Computed values

Within RPBE//rev-vdW-DF2, the reaction HCN* → CN* + H* on Si-terminated Mo3Si(110) precovered with 17.7 Si per nm² (1.35 nm² cell) (remark: the surface itself rearranges; the search may have missed a lower arrangement of the layer; the saddle is mainly another motion than the bond's breaking) is found to have an activation barrier relative to the adsorbed reactant of 1.18 eV and an apparent activation barrier, referenced to the gas-phase reactant of 0.51 eV.
Within GGA-PBEsol, the band of the antisymmetric Mo-Cl stretch of Cl bonded to Mo and Ru (one mode per cell) at the reacting site after the step MoCl4* → MoCl3* + Cl* (earlier: MoCl5 dissociates at its bond to Cl) on clean Ru(0001) (cell covering 1.0 square nanometres) (remark: such values missed their lab check in r2SCAN+rVV10; the product may have lower forms) is found to have a wave number (harmonic) of 315 cm^-1.
In on Hf's site next to interstitial H in monoclinic HfO2 (P21/c) (in its lowest form at each charge) was studied in DD-r²SCAN (remark: the pair may not be bound; not checked against measurements), where its relaxation volume ΔV_rel of the -2 charge state, Fermi energy at the valence band edge equals 9.7 Å³, its V_rel (q = -2, EF = CBM) equals 7.2 Å³, its dE_f/dε_∥ ((001) biaxial strain, tension positive, charge state -2, EF = E_VBM) equals -163 meV/% and its slope of defect formation energy vs. tensile strain, uniaxial stress along [100], charge -2, Fermi level at the valence band edge equals -172 meV/%.
Within r²SCAN-D4//ωB97X-D3(BJ), the reactant complex of the gas-phase abstraction Ti(N(CH3)2)2Cl2 + NH2 → Ti(CH3NCH2)(N(CH3)2)Cl2 + NH3 (doublet state) (remark: not checked against measurements) is found to have a ΔH(298 K) relative to separated reactants of -48.1 kJ mol⁻¹.
Within TASK on r²SCAN geometries, Zn2SnO4 (P4122), with 6.25% of Zn replaced by Ga (1.5 × 10^21 cm^-3) (ordered neutral dopants, site CN = 6 (O neighbors), undoped-host lattice (r2SCAN), site sym. 2, w/o SOC) (remark: not checked against measurements; another form is close in energy, and other methods may prefer it) is found to have an εF − εc for the undoped host with a jellium background at matched electron concentration of 1.301 eV.
Within PBE0-D3(BJ)//ωB97X-D3(BJ), the gas-phase dissociative ionization e⁻ + Ge(hmds)(OH) → Ge(OH) + hmds⁺ (rearranged) + 2 e⁻ (hmds: bis(trimethylsilyl)amido) (remark: not checked against measurements) is found to have a 0 K thermochemical limit for the reaction of 9.43 eV.
Within r²SCAN ΔSCF, the nearest metal to an H on metal at an O vacancy holding one H (charge -1; with two electrons trapped on metals) in a-InGaZnO4 (low density, 5.53 g/cc) (remark: not checked against measurements; a learned potential made the glass; some sites may ionize in a larger cell; some sites aren't minima in HSE06; most sites are probably less stable than at charge +1) is found to have a 1σ of the In 3d CLS (N = 4 sites with In as that atom) of 0.13 eV.
a Si dangling bond back-bonded to three Si atoms near the HfO2/Si(001) interface (0.7 Å into the Si from interface 2, the lower (001) face of Si against HfO2, total charge 0, reaction: Si• + H2S → Si-SH + H) was studied in LC-ωPBE + transition-state theory with a kT/h prefactor (remark: one path at one site in one model; a route with other bond changes is lower; the released atom ends up bonded, not free; not checked against measurements), where its log10 of the reverse-reaction rate per second with zero-point vibrational energy correction, 125 °C equals 3.3 and its log10 of the reverse-reaction rate per second with zero-point vibrational energy correction, 400 °C equals 7.5.